| formula | symmetry | functional | result |
|---|---|---|---|
| YIr2Ge2 | P4/nmm | r2SCAN | interband imaginary permittivity ε″ at 0.5 eV 42; interband imaginary permittivity ε″ at 0.75 eV 29; interband imaginary permittivity ε″ at 1 eV 41; interband imaginary permittivity ε″ at 1.25 eV 31; interband imaginary permittivity ε″ at 1.5 eV 22; interband imaginary permittivity ε″ at 2 eV 16 |
| Ti₅TaCo₄ | P4/mmm | r2SCAN | interband imaginary permittivity ε″ at 0.5 eV 68; interband imaginary permittivity ε″ at 0.75 eV 40; interband imaginary permittivity ε″ at 1 eV 26; interband imaginary permittivity ε″ at 1.25 eV 22; interband imaginary permittivity ε″ at 1.5 eV 22; interband imaginary permittivity ε″ at 2 eV 20 |
| Pd₇AuGe₂ | I4/mmm | r2SCAN | interband imaginary permittivity ε″ at 0.5 eV 50; interband imaginary permittivity ε″ at 0.75 eV 47; interband imaginary permittivity ε″ at 1 eV 36; interband imaginary permittivity ε″ at 1.25 eV 31; interband imaginary permittivity ε″ at 1.5 eV 22; interband imaginary permittivity ε″ at 2 eV 14 |
| Ag₅Ga₂Al₂ | C2/m | r2SCAN | interband imaginary permittivity ε″ at 3 eV 9.4; interband imaginary permittivity ε″ at 5 eV 3.2 |
| Ta₂RhS₆ | C2/m | r2SCAN+rVV10 | interband imaginary permittivity ε″ at 3 eV 7.3; interband imaginary permittivity ε″ at 5 eV 8.4 |
| SrNi₂GeAs | I4mm | r2SCAN | interband imaginary permittivity ε″ at 0.5 eV 32; interband imaginary permittivity ε″ at 0.75 eV 24; interband imaginary permittivity ε″ at 1 eV 13; interband imaginary permittivity ε″ at 1.25 eV 11; interband imaginary permittivity ε″ at 1.5 eV 16; interband imaginary permittivity ε″ at 2 eV 15 |
| Ag₃AlSn | P2₁/m | r2SCAN | interband imaginary permittivity ε″ at 0.5 eV 110; interband imaginary permittivity ε″ at 0.75 eV 73; interband imaginary permittivity ε″ at 1 eV 43; interband imaginary permittivity ε″ at 1.25 eV 34; interband imaginary permittivity ε″ at 1.5 eV 27; interband imaginary permittivity ε″ at 2 eV 20 |
| LaPdGe2 | Immm | r2SCAN | interband imaginary permittivity ε″ at 3 eV 14; interband imaginary permittivity ε″ at 5 eV 9.2 |
| Ti₅VCo₄ | P4/mmm | r2SCAN | interband imaginary permittivity ε″ at 0.5 eV 67; interband imaginary permittivity ε″ at 0.75 eV 38; interband imaginary permittivity ε″ at 1 eV 21; interband imaginary permittivity ε″ at 1.25 eV 20; interband imaginary permittivity ε″ at 1.5 eV 21; interband imaginary permittivity ε″ at 2 eV 20 |
| RbYCu₂Sb₂ | P3̄m1 | r2SCAN+rVV10 | interband imaginary permittivity ε″ at 3 eV 8.6; interband imaginary permittivity ε″ at 5 eV 7.7 |
| SrMg9Cu3 | C2/m | r2SCAN | interband imaginary permittivity ε″ at 0.5 eV 136; interband imaginary permittivity ε″ at 0.75 eV 74; interband imaginary permittivity ε″ at 1 eV 44; interband imaginary permittivity ε″ at 1.25 eV 27; interband imaginary permittivity ε″ at 1.5 eV 21; interband imaginary permittivity ε″ at 2 eV 13 |
| Ce₄AmN₅ | I4/mmm | r2SCAN | interband imaginary permittivity ε″ at 3 eV 7.8; interband imaginary permittivity ε″ at 5 eV 4.8 |
| MgPt₂Zn | I4/mmm | r2SCAN | interband imaginary permittivity ε″ at 0.5 eV 27; interband imaginary permittivity ε″ at 0.75 eV 12; interband imaginary permittivity ε″ at 1 eV 10; interband imaginary permittivity ε″ at 1.25 eV 13; interband imaginary permittivity ε″ at 1.5 eV 17; interband imaginary permittivity ε″ at 2 eV 15 |
| Ta₂FeRh | P4/mmm | r2SCAN | interband imaginary permittivity ε″ at 3 eV 18; interband imaginary permittivity ε″ at 5 eV 14 |
| NbRh₂Au | P4/mmm | r2SCAN | interband imaginary permittivity ε″ at 3 eV 32; interband imaginary permittivity ε″ at 5 eV 6.7 |
| Y₂Ru₃Si₅ | Ibam | r2SCAN | interband imaginary permittivity ε″ at 3 eV 13; interband imaginary permittivity ε″ at 5 eV 12 |
| BaNi₆B₄ | P3̄m1 | r2SCAN | interband imaginary permittivity ε″ at 3 eV 10; interband imaginary permittivity ε″ at 5 eV 5.2 |
| La2Ru4IrB4 | Fmmm | r2SCAN | interband imaginary permittivity ε″ at 3 eV 14; interband imaginary permittivity ε″ at 5 eV 10 |
| Pt₂AgZn₂ | P4/mbm | r2SCAN | interband imaginary permittivity ε″ at 0.5 eV 50; interband imaginary permittivity ε″ at 0.75 eV 33; interband imaginary permittivity ε″ at 1 eV 30; interband imaginary permittivity ε″ at 1.25 eV 24; interband imaginary permittivity ε″ at 1.5 eV 18; interband imaginary permittivity ε″ at 2 eV 12 |
| W₄Mo₃Cr | P4/mmm | r2SCAN | interband imaginary permittivity ε″ at 3 eV 23; interband imaginary permittivity ε″ at 5 eV 23 |
| BaPF | Cmcm | r2SCAN | interband imaginary permittivity ε″ at 0.5 eV 35; interband imaginary permittivity ε″ at 0.75 eV 6.0; interband imaginary permittivity ε″ at 1 eV 2.0; interband imaginary permittivity ε″ at 1.25 eV 0.93; interband imaginary permittivity ε″ at 1.5 eV 0.51; interband imaginary permittivity ε″ at 2 eV 0.22 |
| Er₅Ge₃C | P6₃/mcm | r2SCAN | interband imaginary permittivity ε″ at 3 eV 11; interband imaginary permittivity ε″ at 5 eV 8.6 |
| Zr₄CuInC₂ | P6̄m2 | r2SCAN | interband imaginary permittivity ε″ at 0.5 eV 37; interband imaginary permittivity ε″ at 0.75 eV 45; interband imaginary permittivity ε″ at 1 eV 44; interband imaginary permittivity ε″ at 1.25 eV 24; interband imaginary permittivity ε″ at 1.5 eV 17; interband imaginary permittivity ε″ at 2 eV 12 |
| MgNi₅P | P4/mmm | r2SCAN | interband imaginary permittivity ε″ at 0.5 eV 33; interband imaginary permittivity ε″ at 0.75 eV 43; interband imaginary permittivity ε″ at 1 eV 52; interband imaginary permittivity ε″ at 1.25 eV 44; interband imaginary permittivity ε″ at 1.5 eV 43; interband imaginary permittivity ε″ at 2 eV 21 |